Compound & System & Method & Remark & Result \\
\hline
the Σ27 (115)[1-10] symmetric tilt grain boundary in rock-salt TaC & - & r²SCAN & - & shortest C-C distance 1.48 Å; shortest C-Ta distance 2.05 Å; shortest Ta-Ta distance 2.96 Å \\
reaction Ni(Me-amd)2* → Ni(CH3NC(CH3)NCH2)(Me-amd)* + H* on Ni/Si-terminated NiSi(111) & Me-amd: N,N'-dimethylacetamidinate & harmonic transition-state theory on r2SCAN+rVV10//rev-vdW-DF2 & the same calculation in rev-vdW-DF2 missed its lab check on barriers & log10 of the forward rate constant in s⁻¹ (200 °C) -2.0; log10 of the forward rate constant in s⁻¹ (300 °C) 0.5; log10 of the forward rate constant in s⁻¹ (400 °C) 2.3; log10 of the backward rate constant in s⁻¹ (300 °C, per site at unit coverages) -11.0; log10 of the reaction probability per collision from the gas (300 °C) 0.0 \\
K_i in amorphous La$_{2}$O$_{3}$ & q = +1, E$_{F}$ = E$_{g}$/2 above the VBM, average of the lowest-energy sites of all cells & r²SCAN & not checked against measurements; a learned potential made the glass; the glass settled further in some cells & solution energy (against bulk K) -0.99 eV; solution energy (against a free K atom) -1.83 eV \\
amorphous In-Ga-Zn-O (In:Ga:Zn = 3:1:1) & O atom (neighbours In at 2.15 Å (which has 5 O), In at 2.25 Å (6 O), In at 2.27 Å (6 O), In at 2.52 Å (6 O); 2.76 Å from the defect) at interstitial H (charge -1; as H on metal; nearest metals Zn at 1.7 Å, In at 1.9 Å, In at 3.0 Å, In at 3.3 Å and Ga at 3.4 Å) & r2SCAN ΔSCF & not checked against measurements; a learned potential made the glass; usually not the lowest form at this charge; without the cell's charged background, about 0.2 eV higher per unit of positive charge & core-level O 1s binding-energy shift (relative to its element's mean in the defect-free film) -0.90 eV \\
bare (110) face of molybdenum & reaction MoO2Cl2 → MoO2Cl* + Cl* at a full inhibitor layer of methanethiol (bound by MeSH → CH3S* + ½ H2; 7.8 per nm²), lateral cell area: 1.54 nm² & r2SCAN+rVV10 & not checked against measurements; an inhibitor lifts off the surface, over an unknown barrier; an unconfirmed saddle; includes a rearrangement of the surface; the inhibitors move aside, over an unknown barrier & transition-state energy (relative to the separated reactants) -0.23 eV \\
reaction [Cu(H$_{2}$O)$_{4}$]⁺ + CH$_{2}$N$_{5}$⁻ ⇌ [Cu(CH$_{2}$N$_{5}$)(H$_{2}$O)] + 3 H$_{2}$O in aqueous solution & ligand, in any protonation state: 5-aminotetrazolate & PBE0-D3(BJ)/SMD//B3LYP-D4 with no outer waters & the same calculation in ωB97M-V/SMD missed its lab check; the method's mean absolute error on like measurements is 8.8 log units & log10 of the binding constant at 25 °C 11.6 \\
two-atom system of uncharged Co and W in free space & lowest electronic state found, relative to the separated-atom limit & scalar-relativistic PBE0 & not checked against measurements & interaction energy (0.7 Å apart) 698.9 eV; interaction energy (0.8 Å apart) 386.8 eV; interaction energy (0.9 Å apart) 221.1 eV \\
anatase TiO$_{2}$(101) without adsorbates & etch step *OH + *OH → *O + H2O(g) (H2O forming from OH and a neighbouring OH; once the site has reacted with 2 HF), lateral cell area of 1.16 nm² & rev-vdW-DF2//r2SCAN+rVV10 & not checked against measurements; a better way to the gas may need less; the initial surface may have a lower form & overall barrier (largest rise from any state to a later one, desorption included) 0.97 eV \\
polar orthorhombic (Pca21) ZrO$_{2}$ with Ba on 9.38% of the cation sites and compensating vacancies on 4.69% of the O sites & 0 GPa, Zr$_{29}$Ba$_{3}$O$_{61}$ quasirandom supercell, single configuration, single domain, 1-axis on the long axis, 3-axis on the polarization vector as defined from cubic fluorite & HSE & not checked against measurements; the polar phase is strongly distorted & piezoelectric constant d33 -2.0 pm/V; piezoelectric constant d31 0.7 pm/V; piezoelectric constant d32 -3.1 pm/V; piezoelectric constant d15 5.4 pm/V; piezoelectric constant d24 5.9 pm/V; piezoelectric constant d33,f of a clamped film (along c) -2.72 pm/V \\
bare (0001) face of ruthenium & reaction CoCp(CO)2 → C7H4CoO2* + H* (by C-H scission; CoCp(CO)2 = dicarbonyl(cyclopentadienyl)cobalt) at a full inhibitor layer of butanethiol (bound by BuSH → C4H9S* + ½ H2; 5.7 per nm²), less one molecule per cell,, lateral cell area: 1.57 nm² & r2SCAN+rVV10 & - & reacting C-H distance at the transition state 1.53 Å; reacting H-Ru distance at the transition state 1.74 Å; reacting C-Ru distance at the transition state 2.08 Å \\
c-Si & (C$_{\mathrm{Si}}$ + In$_{\mathrm{Si}}$) complex, charge-state-specific ground-state geometry & HSE & - & change in formation energy at a hydrostatic volume change of -1.5% (charge -1, Fermi level at the valence band top) -122 meV; change in formation energy at a hydrostatic volume change of +1.5% (charge -1, Fermi level at the valence band top) 115 meV; change in formation energy at -2% biaxial strain in the (001) plane in the most favourable orientation (charge -1, Fermi level at the valence band top) -310 meV; change in formation energy at +2% biaxial strain in the (001) plane in the most favourable orientation (charge -1, Fermi level at the valence band top) 14 meV; change in formation energy at -1% strain under uniaxial stress along [110] in the most favourable orientation (charge -1, Fermi level at the valence band top) -131 meV; change in formation energy at +1% strain under uniaxial stress along [110] in the most favourable orientation (charge -1, Fermi level at the valence band top) -4 meV \\
amorphous In-Ga-O with In:Ga = 1:1 & O atom (bonded to 3 In and 1 Ga; 3.34 Å from the defect) at interstitial H (charge +1; as a hydroxyl; nearest metals In at 2.7 Å, In at 2.7 Å, In at 2.9 Å, Ga at 2.9 Å and In at 3.0 Å) & r²SCAN & not checked against measurements; a learned potential made the glass; without the cell's charged background, about 0.2 eV higher per unit of positive charge; with the core hole its sign may differ & initial-state O 1s binding-energy shift (relative to its element's mean in the defect-free film) 0.68 eV; initial-state O 1s binding-energy shift (relative to the same atom without the defect) 0.04 eV \\
Al(CH$_{3}$)$_{3}$* dissociation to Al(CH$_{3}$)$_{2}$* and CH$_{3}$* on Al–Sc-terminated Al$_{3}$Sc(111) with an adlayer of 16.4 Al atoms nm⁻² & simulation cell of 1.16 nm² in the surface plane & RPBE//rev-vdW-DF2 & this method puts whole depositions too far uphill; the surface itself rearranges; an adsorbed state may be short-lived; the layer rearranges into a lower form than its reference & reaction energy (each species adsorbed separately) -0.17 eV \\
HCl on amorphous HfO$_{2}$ (6.7 F per nm²) & molecularly adsorbed at 0.84 per nm² & ωB97M-V//r2SCAN+rVV10 & not checked against measurements; one small patch, and a learned potential made the glass; the surface is metastable, as it has a lower form; at best metastable, as a reacted form is lower in r2SCAN+rVV10 & adsorption energy (negative if bound) -0.59 eV \\
gas-phase dissociative electron attachment e⁻ + Co(CO)2(NO)(CNMe) → Co(CO)2(CNMe) + NO⁻ & CNMe: methyl isocyanide & ωB97M-V//ωB97X-D3(BJ) & not checked against measurements; spin-contaminated & thermochemical threshold energy at 0 K 1.53 eV \\
gas-phase dissociative ionization e⁻ + InCl3(OMe2) → InCl3⁺ + Me2O + 2 e⁻ & - & PBE0-D3(BJ)//ωB97X-D3(BJ) & not checked against measurements & thermochemical threshold energy at 0 K 11.79 eV \\